According to HSE06, the (100) surface plane of Zn<sub>3</sub>NiY (P2<sub>1</sub>/m, #11) (film 12.1 angstroms in thickness) (remark: doubtful: it includes the strain energy of another functional's geometry) has a surface energy σ of 0.99 J/m^2.

According to PET-MAD-S 1.6 (machine-learned potential), the (001) surface plane of GaPd<sub>6</sub>Ca<sub>2</sub> (C2/m, #12) (film 5.9 angstroms in thickness) has a surface energy σ of 1.08 J/m^2.

According to optPBE-vdW, the (100) surface plane of Rb<sub>4</sub>OBr<sub>2</sub> (I4/mmm, #139) (film 8.1 angstroms in thickness) has a surface energy σ of 0.24 J/m^2.

At the PBEsol level, the (100) surface plane of ScY<sub>4</sub>La<sub>4</sub> (I4/mmm, #139) (film 10.6 angstroms in thickness) shows a surface energy σ of 1.07 J/m^2.

At the PBEsol level, the (10-10) surface plane of HfPo (P6<sub>3</sub>/mmc, #194) (film 9.6 angstroms in thickness) shows a surface energy σ of 0.62 J/m^2.

At the EAM (force field) level, the (101) surface of Ag3Cu2 (P4/nmm) (8.4 Å film) shows a surface energy σ of 1.24 J/m^2.

According to HSE06, the (010) surface of Ag5Te2Se (C2/c) (13.4 Å film) (remark: doubtful: it includes the strain energy of another functional's geometry) has a surface energy σ of 0.20 J/m^2.

At the PBEsol+D3(BJ) level, the (11-20) surface plane of TlPbCsBr<sub>6</sub> (P312, #149) (film 3.8 angstroms in thickness) (remark: doubtful: it includes the strain energy of another functional's geometry) shows a surface energy σ of 0.21 J/m^2.

According to LDA, the (001) surface plane of AuNb<sub>4</sub> (C2/m, #12) (film 16.2 angstroms in thickness) (remark: doubtful: it includes the strain energy of another functional's geometry) has a surface energy σ of 2.66 J/m^2.

At the HSE06 level, the (001) surface plane of Ga<sub>5</sub>CrTi<sub>6</sub> (Immm, #71) (film 18.0 angstroms in thickness) (remark: doubtful: it includes the strain energy of another functional's geometry) shows a surface energy σ of 1.75 J/m^2.

According to PBEsol, the (0001) surface plane of Al<sub>3</sub>Rh (P6<sub>3</sub>/mmc, #194) (film 3.9 angstroms in thickness) has a surface energy σ of 1.75 J/m^2.

At the SevenNet-l3i5 (machine-learned potential) level, the (110) surface of monoclinic HfO2 (P21/c) (10.8 Å film) shows a surface energy σ of 1.31 J/m^2.